a-InGaZnO₄ cooled at a rate of 270 × 10¹² K/s, O atom (bonded to 3 In; to 3 In and 1 Zn without the defect; 3.86 Å from the defect) at interstitial H (charge -1; as a hydroxyl; nearest metals Zn at 2.2 Å, Zn at 2.3 Å, In at 2.5 Å, In at 2.6 Å and In at 2.7 Å)
functional: HSE06 on r²SCAN geometries
remark: such values missed their lab check; a learned potential made the glass; metals trap two of the electrons, and in HSE06 such forms are almost never as stable as charge +1; includes a lasting rearrangement of the glass
C_Q (e²qQ/h) of ¹⁷O: 5.70 MHz